When P-site-doped GaP (F-43m) with 7.7×10²⁰ Si atoms per cm³ (3.12% of that sublattice) (periodic array of neutral dopants, at the undoped r2SCAN lattice, no spin-orbit coupling) is calculated with TASK on r2SCAN geometries (remark: not checked against measurements), the impurity scattering potential for holes (rms matrix element times cell volume) at q = 0.58 Å⁻¹ and 0.27 eV from the valence band edge is 100 eV Å³.
We ran HSE06 on r2SCAN geometries on crystalline ZnTe (F-43m) containing 6.25 N_Te impurities per hundred Te sites (1.1×10²¹ cm⁻³) (periodic array of neutral dopants, at the undoped r2SCAN+rVV10 lattice, no spin-orbit coupling) (remark: not checked against measurements) and found that its impurity scattering potential for holes (rms matrix element times cell volume) at q = 0.73 Å⁻¹ and 0.23 eV from the valence band edge is 90 eV Å³.
When Cd-site-doped CdTe (F-43m) with 2.3×10²⁰ Na atoms per cm³ (1.56% of that sublattice) (periodic array of neutral dopants, at the undoped r2SCAN+rVV10 lattice, no spin-orbit coupling) is calculated with TASK on r2SCAN geometries (remark: not checked against measurements), the impurity scattering potential for holes (rms matrix element times cell volume) at q = 0.42 Å⁻¹ and 0.12 eV from the valence band edge is 32 eV Å³.
When Te-site-doped CdTe (F-43m) with 2.3×10²⁰ P atoms per cm³ (1.56% of that sublattice) (periodic array of neutral dopants, at the undoped r2SCAN+rVV10 lattice, no spin-orbit coupling) is calculated with r2SCAN meta-GGA (remark: not checked against measurements), the impurity scattering potential for holes (rms matrix element times cell volume) at q = 0.42 Å⁻¹ and 0.12 eV from the valence band edge is 44 eV Å³.
When AlP (F-43m) with Zn on 6.25% of the Al sites (1.5×10²¹ cm⁻³) (periodic array of neutral dopants, at the undoped r2SCAN lattice, no spin-orbit coupling) is calculated with r2SCAN meta-GGA (remark: not checked against measurements), the impurity scattering potential for holes (rms matrix element times cell volume) at q = 0.81 Å⁻¹ and 0.16 eV from the valence band edge is 80 eV Å³.
When P4̅m2 InAlP₂ with C at 1.4×10²¹ cm⁻³ on 6.25% of P sites (ordered alloy, periodic array of neutral dopants, at the undoped r2SCAN lattice, no spin-orbit coupling) is calculated with HSE06 on r2SCAN geometries (remark: not checked against measurements), the impurity scattering potential for holes (rms matrix element times cell volume) at q = 0.78 Å⁻¹ and 0.21 eV from the valence band edge is 6 eV Å³.
When 2H-MoS2 (P63/mmc) with Ta on 3.12% of the Mo sites (5.8×10²⁰ cm⁻³) (bulk layered crystal, periodic array of neutral dopants, at the undoped r2SCAN+rVV10 lattice, no spin-orbit coupling) is calculated with HSE06 on r2SCAN+rVV10 geometries (remark: not checked against measurements), the impurity scattering potential for holes (rms matrix element times cell volume) at q = 0.57 Å⁻¹ and 0.48 eV from the valence band edge is 110 eV Å³.
When AlSb (F-43m) with Be on 3.12% of the Al sites (5.4×10²⁰ cm⁻³) (periodic array of neutral dopants, at the undoped r2SCAN+rVV10 lattice, no spin-orbit coupling) is calculated with TASK on r2SCAN geometries (remark: not checked against measurements), the impurity scattering potential for holes (rms matrix element times cell volume) at q = 0.51 Å⁻¹ and 0.21 eV from the valence band edge is 36 eV Å³.
When InP (F-43m) with Ca on 6.25% of the In sites (1.2×10²¹ cm⁻³) (periodic array of neutral dopants, at the undoped r2SCAN+rVV10 lattice, no spin-orbit coupling) is calculated with r2SCAN meta-GGA (remark: not checked against measurements), the impurity scattering potential for holes (rms matrix element times cell volume) at q = 0.76 Å⁻¹ and 0.25 eV from the valence band edge is 40 eV Å³.
When Ge (Fd-3m) with Cd on 1.56% of the Ge sites (6.8×10²⁰ cm⁻³) (periodic array of neutral dopants, at the undoped r2SCAN lattice, no spin-orbit coupling, conduction band edge taken at L) is calculated with TASK on r2SCAN geometries (remark: not checked against measurements), the impurity scattering potential for holes (rms matrix element times cell volume) at q = 0.55 Å⁻¹ and 0.38 eV from the valence band edge is 200 eV Å³.
When crystalline AlSb (F-43m) containing 6.25 Ge_Sb impurities per hundred Sb sites (1.1×10²¹ cm⁻³) (periodic array of neutral dopants, at the undoped r2SCAN+rVV10 lattice, no spin-orbit coupling) is calculated with TASK on r2SCAN geometries (remark: not checked against measurements), the impurity scattering potential for holes (rms matrix element times cell volume) at q = 0.72 Å⁻¹ and 0.22 eV from the valence band edge is 56 eV Å³.